Calculated properties

## Sc₂HfAu [#123]
MACE-MPA-0 (machine-learned potential) results
VRH shear modulus G: 35.15 GPa
Hill-averaged Young's modulus: 92.25 GPa
stiffness matrix element C11: 134.9 GPa
stiffness matrix element C12: 47.47 GPa
stiffness matrix element C13: 69.33 GPa
stiffness matrix element C33: 97.76 GPa